First-principles data

formula	symmetry	system	functional	result
ε-TaN	P-62m, #189	-	PW91	density of states within about 0.2 eV of the Fermi level 0.094 states/eV per atom
AlB2-type ScB2	P6/mmm	+1.6% biaxial strain in the (10-10) plane	DFT (r2SCAN)	density of states within about 0.2 eV of the Fermi level 0.290 states/eV per atom; mean Fermi velocity 6.212 10⁵ m/s; Drude plasma energy (mean over directions) 5.497 eV; resistivity times mean free path, ρλ (mean over directions) 10.71 10⁻¹⁶ Ω m²; energy relative to the unstrained cell 7.894 meV/atom; mean in-plane stress, positive in tension 7.619 GPa